Calculated properties

A random solid solution of Cr₂Ga₀.₂₅Ge₀.₇₅C (P6₃/mmc) was studied in r²SCAN, where its volume per atom equals 11.9 Å^3/atom. a (111)-oriented L21 CrGeRu₂ surface (outermost layer a half-occupied layer of Ge, subsurface Ru, from the bulk band edges) was studied in HSE06, where its EA equals 3.77 eV. A random solid solution of MgTe₀.₄₈₉Se₀.₅₁₁ (F-43m) was studied in HSE06, where its computed energy band gap equals 3.09 eV. Within r²SCAN, a (011)-oriented C₂CoEr surface (Amm2) (outermost layer Er, subsurface C) is found to have an electron work function of 2.04 eV.